First-principles data

1. Pr₂K₄Se₃S₄ [P2, No. 3]: DD-r2SCANH (remark: 4f levels left out) computed energy gap 2.2 eV
2. HfPo7O16 [C2/c]: HSE06 hybrid DFT computed energy gap 3.4 eV
3. orthorhombic perovskite YLaO₃: r2SCAN meta-GGA computed energy gap 5.0 eV
4. WGe₂ [Pnma, No. 62], non-spin-polarized: r2SCAN meta-GGA computed energy gap 0.0 eV
5. CsSbO₃ [R-3, No. 148]: HSE06 hybrid DFT computed energy gap 4.3 eV
6. Bi₂Pb₃Te₆ [C2/m, No. 12]: HSE06 hybrid DFT (remark: without spin-orbit coupling) computed energy gap 0.9 eV
7. W₇Se₆S₈ [P-62c, No. 190]: r2SCAN+rVV10 computed energy gap 1.4 eV
8. FePr₂LiO₆ [P2₁/c, No. 14]: HSE06 hybrid DFT (remark: 4f levels left out) computed energy gap 2.8 eV
9. Sn₁₅Al₃NaK₂ [P1, No. 1]: HSE06 hybrid DFT computed energy gap 0.8 eV
10. Al₅GaInSb₆As [P1, No. 1]: TASK computed energy gap 1.9 eV
11. HfCu₂Te₃ [Cc, No. 9]: HSE06 hybrid DFT computed energy gap 1.4 eV
12. ZnPbO₂ [Pbca, No. 61]: HSE06 hybrid DFT computed energy gap 3.1 eV
13. ZnF₂ [Pbcn, No. 60]: HSE06 hybrid DFT computed energy gap 6.2 eV [expt.: ZnF2 (P42/mnm): band gap = 7.0 eV]
14. VLi₂HO₂ [P-3m1, No. 164]: HSE06 hybrid DFT computed energy gap 2.5 eV
15. ordered CdSb₀.₅As₀.₅ [P2₁2₁2₁, No. 19]: HSE06 hybrid DFT computed energy gap 0.4 eV
16. TlCuZrS3 [Cmcm]: HSE06 hybrid DFT computed energy gap 1.6 eV